Formula; Symmetry; Case; Method; Remark; Result
Ca3Ni2Zn2Sb4; P-3m1; neutral Ni vacancy, 33-atom cell; PBEsol+DMFT; -; "largest paramagnetic-state d-shell local moment at long times 0.470 μB; maximum short-time (τ = 0) d-shell moment 0.987 μB"
AuInBi; P3m1; Sn substituting for In (site 1 of 3), 1 in 12; r2SCAN+SOC; doubtful: this method may have relaxed the cell to another structure than the given one; substitutional energy 0.4 eV
NaCr₅Se₈; C2/m; neutral Seᵢ defect, 28 atoms/cell; DFT (r2SCAN); -; "total magnetization of the cell 30 μB; largest on-site spin moment 3.114 μB"
ScRh₂NiB; P4/mmm; -; WC; -; electronic DOS in a window of about ±0.4 eV centered on the Fermi energy 0.172 states/eV per atom